Calculated properties

formula, case, functional, remark, result
reaction MoO(acac)2(OH)* + H* → MoO(acac)2* + H2O* on Mo(110), acac: acetylacetonate, harmonic transition-state theory on RPBE//rev-vdW-DF2, "only an estimate, as no saddle converged", base-10 logarithm of the per-site forward rate constant in s⁻¹ at 200 °C and unit coverages -1.3; base-10 logarithm of the per-site forward rate constant in s⁻¹ at 300 °C and unit coverages 1.4; base-10 logarithm of the per-site forward rate constant in s⁻¹ at 400 °C and unit coverages 3.2; log10 of the backward rate constant in site⁻¹ s⁻¹ at 300 °C and unit coverages 5.7
the reaction cyclo[C(C(C)(CH2))CHCHC(CH2)CHCH]* → cyclo[C(C(C)(CH))CHCHC(CH2)CHCH]* + H* on Ru(0001), -, harmonic transition-state theory on RPBE//rev-vdW-DF2, -, log10 k_fwd (s⁻¹) at 200 °C 5.6; log10 k_fwd (s⁻¹) at 300 °C 7.0; log10 k_fwd (s⁻¹) at 400 °C 7.9; log10 of the backward rate constant in site⁻¹ s⁻¹ at 300 °C and unit coverages 8.3